compound  symmetry  theory  remark  computed E_gap [eV]
tetragonal AlLiSe4Zn2  I-42m  HSE  -  3.10
cristobalite-type boron arsenate  -  DD-RSH-CAM with spin-orbit coupling  -  9.47
tetragonal As16Cd3In8RuSn4  I-4m2  HSE  -  0.00
Ba3Zr2O7  I4/mmm  HSE  -  4.69
cubic Hg27PS26  F-43m  HSEsol  -  0.00
tetragonal As2CuGa3Te2  P-4m2  HSE  -  0.86
HgGeS  Pmmn  r²SCAN+rVV10  -  0.00
tetragonal Cu4S4Ti  I-42m  an optimally tuned hybrid with spin-orbit coupling  -  2.40
orthorhombic AgRb2S4Ta  Fddd  G0W0 with spin-orbit coupling  -  4.24
Pb2Bi2Po5  P-3m1  HSE  without spin-orbit coupling  0.38
hexagonal AlTe (aluminum monotelluride)  P6_3/mmc  HSE  -  1.42
monoclinic CaSe6Te2Zr4  C2/m  r²SCAN  -  0.00
monoclinic Ag16CCd8S32Si7  Cm  r²SCANh  -  2.07
tetragonal MgP2Sn  I-42d  HSE06 with spin-orbit coupling  -  2.09
rhombohedral Nd4O14SnTi3  R-3m  an optimally tuned hybrid  4f levels left out  5.05
orthorhombic BCd2Rh2  Cmcm  r²SCAN  -  0.00